Within r2SCAN+rVV10, a 6-atom Bi cluster on the bare, p(2×2)-reconstructed Ge(100) surface with buckled dimers (lowest in energy among the heaped or upright isomers) (remark: may include a change of the surface itself) is found to have a shortest intracluster Bi–Bi distance of 3.00 Å, a closest contact with a surface Ge atom of 2.69 Å, a Bader charge transfer from the cluster to the support (positive when the cluster loses electrons) of 0.34 e, a net Hirshfeld spin moment of the cluster of 0.0 μ_B and a cluster–support adhesion energy, E_adh (gas-phase cluster fixed in the adsorbed geometry as reference, positive for binding) of 8.43 eV.

a 4-atom Bi cluster on bare MgO(100) (lowest flat-lying form) was studied in r2SCAN+rVV10, where its shortest intracluster Bi–Bi distance equals 2.95 Å, its closest contact with a surface O atom equals 3.15 Å, its Bader charge transfer from the cluster to the support (positive when the cluster loses electrons) equals -0.11 e, its net Hirshfeld spin moment of the cluster equals 0.0 μ_B and its cluster–support adhesion energy, E_adh (gas-phase cluster fixed in the adsorbed geometry as reference, positive for binding) equals 1.13 eV.